Simulation summary

r²SCAN+rVV10 run on amorphous GeO2, reaction Ge-O + H2 → Ge-H + H-O of one molecule with one Ge-O bond, at one 1.77 Å bond picked for a low transition state and for a low product, with the attacked Ge bonded to 4 O, and the leaving O to 2 Ge at an angle of 114° to the bond, with the molecule beside it, before it reacts (remark: a learned potential made the glass) finished: Bader charge of the attacked Ge = 2.50 e, Bader charge of the leaving O = -1.20 e, Bader charge of the molecule's attacking H = 0.03 e, Bader charge of the transferred H = -0.03 e
r²SCAN+rVV10 run on GeS2 in non-crystalline form, reaction Ge-S + H2O → Ge-OH + H-S of one molecule with one Ge-S bond, at one 2.14 Å bond picked for a low transition state and for a low product, with the attacked Ge bonded to 3 S, and the leaving S to 2 Ge at an angle of 100° to the bond, at the transition state (remark: a learned potential made the glass; the attacked bond doesn't fully break) finished: Bader charge of the attacked Ge = 1.59 e, Bader charge of the leaving S = -0.63 e, Bader charge of the molecule's O = -1.21 e, Bader charge of the transferred H = 0.40 e